| Compound | Space group | System | Method | Remark | Result |
|---|---|---|---|---|---|
| C₂NbSiW₂ | No. 38 | - | r²SCAN+SOC | doubtful: it includes the strain energy of another functional's geometry | enthalpy of formation -0.08 eV per atom |
| ordered NbS₀.₇₅Se₁.₂₅ | No. 156 | ε_[11̄00] = +1.2%, uniaxial | HISS | - | electronic density of states near the Fermi level (within about 0.4 eV) 0.606 states/eV per atom |
| Al₂PdRu | No. 123 | - | r²SCAN | - | calculated electronic band gap 0.00 eV |
| La₂Na₂SSe₃ | No. 156 | - | GGA-PBEsol | - | cell volume per atom 27.5 Å³/atom |
| Ba₂Bi₂O₂Te₃ | No. 12 | - | DFT-LDA | - | hole eff. mass (directional harmonic avg.) 0.332 mₑ |
| AlAs₃GaIn₂Sb | No. 25 | - | r²SCAN | without LO-TO splitting | maximum zone-center phonon frequency (no LO-TO splitting) 333 cm⁻¹ |
| ordered Zn₀.₅Cd₀.₅Se | No. 156 | superlattice period 2 + 2 | r²SCAN | - | average κL at room temperature 4.837 W/m·K; phonon thermal conductivity perpendicular to the c-axis at room temperature 5.200 W/m·K; lattice thermal conductivity parallel to c (300 K) 4.112 W/m·K; directionally averaged lattice thermal conductivity at room temperature without isotope scattering 4.967 W/m·K |
| Cr₃N | No. 182 | - | r²SCAN | - | cell volume per atom 10.0 Å³/atom |
| Al₃FeYZr | No. 160 | - | PET-OMat-S (machine-learned potential) | - | lowest zone-centre optic mode frequency (negative when imaginary) 94.13 cm⁻¹ |
| Mg6Pd2Zn | P-3m1 | - | HSE | - | electronic density of states near the Fermi level (within about 0.2 eV) 0.255 states/eV per atom |
| In₂Pd | No. 140 | - | r²SCAN+rVV10 | - | enthalpy of formation -0.44 eV per atom |
| HfPt₂Se₅Te | No. 156 | ε_biax = -2.4% in the (0001) plane | HISS | - | calculated electronic band gap 0.57 eV |